Calculated properties

Crystal  Method  Remark  Result
film of P6<sub>3</sub>/mmc WS<sub>2</sub> (0001) on R-3m KDyS<sub>2</sub> (0001)  r²SCAN+rVV10  -  work of separation 0.27 J m-2; closest atomic contact across the interface 3.14 Å; potential step due to the interface dipole 2.24 eV
a-Ta<sub>0.9</sub>Nb<sub>0.1</sub>O<sub>2.14</sub>N<sub>0.24</sub> gate dielectric on WSe<sub>2</sub> monolayer  dielectric-dependent PBE0  a learned potential made the glass; this method failed its lab check  calculated energy gap of the insulator 4.583 eV